Calculated properties

hydroxylated monoclinic HfO2(-111), with 2.3 terminal OH and 2.3 bridging OH per nm², surface Hf atom (bonded to 6 O, and to O of the adsorbate; 1.6 Å below the adsorbate-free surface's top heavy atom) beside the adsorbed product of the step O-H* + O-Ga(OH)2* → (O)2Ga(OH)* + H2O (earlier: GaMe3 binds at O-H and loses Me as CH4, then H2O replaces the grafted group's Me with OH, releasing CH4 (twice)), coverage 0.76 per nm²; HSE06 ΔSCF on r²SCAN+rVV10 geometries (remark: its lab check passed, but had no case like this; its calibration, in a metal, may not carry over; the product may have lower forms; less sure for a transition metal in a compound); Hf 4f7/2 BE (vs. E_vac of the adsorbate-free surface, one-point calibration to experiment): 21.61 eV